Calculated properties

According to rev-vdW-DF2//r2SCAN+rVV10, the etch step (*Si)3Si(OH) + HF(g) + H2O(g) → (*Si)3SiF + H2O(g) + H2O(g) (HF replacing OH, with H2O as the proton's relay) on silicon (111) with a full monolayer of OH, one on each top-layer atom (1.15 nm² surface cell) (remark: r2SCAN+rVV10 missed its lab check on barriers; a higher saddle may lie on the way) has an E_a (from the adsorbed state) of 0.87 eV, a barrier height relative to the separated reactants of -0.84 eV, a reverse activation energy relative to the adsorbed products of 0.60 eV and a max(E_later − E_earlier) over all pairs of states on the reaction pathway, desorption included of 1.43 eV. At the RPBE//r2SCAN+rVV10 level, the ligand transfer F* + AlCl(CH3)2 → CH3* + AlFCl(CH3), which hands CH3 to a top Ga atom (originally bonded to 3 F and 2 O) on F-terminated β-Ga2O3(010) (11.6 F/nm²) (1.37 nm² surface cell) (remark: r2SCAN+rVV10 missed its lab check on barriers; a higher saddle may lie on the way; the saddle covers only a later part of the step; the saddle may be that of another motion; the surface is metastable, as it has a lower form) shows an E_a from the adsorbed state of 0.07 eV. At the r2SCAN+rVV10 level, the etch step (*O)2SiCl2 + HF(g) → (*O)SiCl2F + *OH (HF breaking the Si-O back bond; once the site has reacted with 1 HCl) on α-cristobalite SiO2(101) with a surface chlorine density of 4.9 nm⁻² (1.63 nm² surface cell) (remark: this method missed its lab check on barriers) shows an E_a (from the adsorbed state) of 1.36 eV, a barrier height relative to the separated reactants of 1.08 eV, a backward barrier of 0.88 eV and an overall barrier height (largest energy of any state relative to any preceding state) of 1.36 eV. At the r2SCAN+rVV10 level, the etch step (*Si)2SiCl2 + HCl(g) → (*Si)SiCl3 + *SiH (HCl breaking the Si-Si back bond; once the site has reacted with 1 HCl) on Cl-terminated Si0.5Ge0.5(100)-(2×1) with one Cl per dimer atom (reactant geometry at Si: r(Si–Cl) = 2.06, 2.07 Å and r(Si–Si) = 2.36, 2.38 Å, scissile bond 2.38 Å, A_cell = 1.22 nm²) (remark: this method missed its lab check on barriers; includes the strain of a crowded layer; one random arrangement of the alloy; other bonds change too) shows an E_a (from the adsorbed state) of 1.69 eV, a barrier height relative to the separated reactants of 1.51 eV, a backward barrier of 0.76 eV and an overall barrier height (largest energy of any state relative to any preceding state) of 1.69 eV. According to rev-vdW-DF2//r2SCAN+rVV10, the ligand transfer F* + SOCl2 → Cl* + SOFCl, which hands Cl to a top Al atom (originally bonded to 5 F) on α-AlF3(01-12), five-coordinated site (1.92 nm² surface cell) (remark: r2SCAN+rVV10 missed its lab check on barriers; a higher saddle may lie on the way; a lower path may exist; the barrier may be largely the molecule's release from another site) has an E_a from the adsorbed state of 1.44 eV, a TS energy relative to separated reactants of 0.19 eV and a reverse activation energy from the adsorbed products of 0.11 eV. According to RPBE//r2SCAN+rVV10, the reaction O-H* + MgCp2 → O-Mg(C5H5)* + CpH (first ligand exchange) on hydroxylated bixbyite In2O3(111), with 3.4 bridging OH per nm² (1.78 nm² cell) (remark: r2SCAN+rVV10 missed its lab check on barriers; a higher saddle may lie on the way; a lower path may exist) has an E_a from the adsorbed state of 0.75 eV, a transition state energy with respect to the isolated reactants of 1.18 eV, a reverse activation energy from the adsorbed products of 1.67 eV and a max(E_j − E_i) over all states i and later states j of the reaction path, including the desorbed state of 1.18 eV. At the HSE06-D3(BJ)//r2SCAN+rVV10 level, the etch step (*Ge)2(*GeH)Ge(SH) + HF(g) + H2O(g) → (*Ge)(*GeH)GeF(SH) + *GeH + H2O(g) (HF breaking the Ge-Ge back bond, with H2O as the proton's relay) on Ge(100)-(2×1), with one SH and one H on each dimer, and every SH on the same side of the row (at a site where one Ge atom starts bonded to S at 2.26, Ge at 2.45, Ge at 2.46, Ge at 2.50 Å, 1.28 nm² cell) (remark: r2SCAN+rVV10 missed its lab check on barriers) shows an E_a from the adsorbed state of 2.22 eV, a TS energy relative to separated reactants of 1.20 eV and a reverse activation energy from the adsorbed products of 1.05 eV. According to RPBE//r2SCAN+rVV10, the etch step (*N)2(*NH)Ti(NH2) + HCl(g) → (*N)2(*NH)TiCl + NH3(g) (HCl replacing NH2; Ti in place of the reacting Si atom) on β-Si3N4(0001) slab capped with 6.0 NH2/nm² and 6.0 NH/nm² (1.50 nm² surface cell) (remark: r2SCAN+rVV10 missed its lab check on barriers; a higher saddle may lie on the way; the saddle covers only a later part of the step) has a ΔE‡ relative to the initial state of the path of 0.01 eV, a barrier height relative to the separated reactants of -0.75 eV and a max(E_later − E_earlier) over all pairs of states on the reaction pathway, desorption included of 0.01 eV. According to r2SCAN+rVV10, the ligand transfer F* + AlCl2(CH3) → Cl* + AlFCl(CH3), which hands Cl to a top La atom (originally bonded to 9 F) on (0001)-oriented LaF3 surface (1.33 nm² surface cell) (remark: this method missed its lab check on barriers; a higher saddle may lie on the way; a lower path may exist; other bonds change too) has an E_a from the adsorbed state of 0.85 eV, a TS energy relative to separated reactants of -1.38 eV, a reverse activation energy from the adsorbed products of 1.36 eV and a largest cumulative energy rise from any state to a later one on the reaction and desorption pathway of 2.40 eV. At the RPBE//r2SCAN+rVV10 level, the etch step (*NH)(*O)SiF2 + HCl(g) → (*NH)SiClF2 + *OH (HCl breaking the Si-O back bond; once the site has reacted with 1 HF) on Si2N2O (amorphous, surface groups per nm²: 1.7 NH2, 3.4 OH, 3.4 NH) (reacting Si with initial Si–F 1.58, 1.60 Å, Si–O 1.62 Å and Si–N 1.68 Å, 1.62 Å bond cleaved, 1.18 nm² supercell) (remark: r2SCAN+rVV10 missed its lab check on barriers; a higher saddle may lie on the way; a proton is already shared or passed in the adsorbed state; its edge-sharing tetrahedra may be unusually reactive; one patch of a glass that a learned potential made; one site of one small amorphous model; the saddle covers only a later part of the step; the surface is metastable, as it has a lower form) shows an E_a (from the adsorbed state) of 2.16 eV. According to ωB97M-V//r2SCAN+rVV10, the reaction H* + H* → H2(g) (recombinative desorption) at two bonded surface atoms (In-H and P-H) on InP(111)A-2×2, otherwise clean (1.80 nm² surface cell) (remark: r2SCAN+rVV10 missed its lab check on barriers; a higher saddle may lie on the way) has an activation barrier of 1.89 eV and a reverse activation energy from the adsorbed products of 1.77 eV. At the rev-vdW-DF2//r2SCAN+rVV10 level, the reaction SiH(NMe2)3 → SiH(NMe2)2* + NMe2* (dissociative adsorption) on bare α-Al2O3(0001) (1.37 nm² supercell) (remark: r2SCAN+rVV10 missed its lab check on barriers) shows an activation energy E_a measured from the adsorbed state of 0.46 eV and an E_TS relative to the separated reactants of -1.80 eV. At the rev-vdW-DF2//r2SCAN+rVV10 level, the etch step *Zn + *SH + HI(g) → *Zn-I + H2S(g) (HI turning SH into H2S) on zinc-blende ZnS(110), one H2S per outermost Zn, one in three present as SH + H (1.22 nm² surface cell) (remark: not checked against measurements; a higher saddle may lie on the way; no saddle was found) shows an activation barrier from the start of the path of 0.36 eV. According to ωB97M-V//r2SCAN+rVV10, the etch step HF(g) → F (on 1 Ti) + H (on 1 O), with the surface's Ti-F formed (HF splitting its H-F bond, starting over Ti and O) on fluorinated anatase TiO2(001), with 4.7 terminal F per nm² (1.28 nm² cell) (remark: not checked against measurements) has an E_a from the adsorbed state of 0.11 eV, a TS energy relative to separated reactants of -0.21 eV, a barrier height for the reverse reaction of 0.67 eV and a highest overall barrier between any state and a later state on the energy profile of 0.11 eV. According to rev-vdW-DF2//r2SCAN+rVV10, the reaction SiH2Cl* + H* → SiH2* + HCl(g) (elimination from an adsorbed fragment; the group's Cl leaves with the other site's H, and its Si atom bonds to that site) at an atom of a step's edge and a top atom bonded to it (C-SiH2Cl and Si-H) on otherwise H-terminated 4H-SiC(0001) with bilayer steps (2.62 nm² surface cell) (remark: not checked against measurements; the reference surface relaxed to a lower form) has an activation barrier of 2.68 eV. According to rev-vdW-DF2//r2SCAN+rVV10, the reaction NH3(g) + CH3* → NH2* + CH4(g) (exchange with a surface group; the molecule's H atom bonds to the surface group's C atom, and the rest of the molecule stays on the surface) at a surface Ga atom on otherwise clean GaN(10-10) with one Al atom in the nearest like top site that isn't bonded to the site (co-adsorbed H on an adjacent N, slab supercell with 1.32 nm² surface area per side) (remark: not checked against measurements) has an E_a from the adsorbed state of 1.51 eV, a transition state energy with respect to the isolated reactants of -0.37 eV and a reverse activation energy from the adsorbed products of 0.23 eV.